crystal  system  method  remark  net charge on that N (Bader partitioning) [e]
N-doped amorphous In-Ga-O (one N_O, In:Ga = 1:5)  charge 0, with N bonded to Ga at 1.89 Å, Ga at 1.96 Å, Ga at 1.97 Å  r2SCAN  a learned potential made the glass  -1.13